rev-vdW-DF2 predicts that the band of the O-H stretch of hydrogen-bonded OH bonded to Si (one mode per cell) at the reacting site after the step O-SiMe3* + WF6 → O-WF5* + SiMe3F (earlier: SiMe3(NMe2) binds at O-H and loses NMe2 as HNMe2) on α-cristobalite SiO2(101) with 4.9 single silanols per nm² (1.6 nm² cell) (remark: the product may have lower forms) has a bond length averaged over the stretching bonds of 0.973 Å.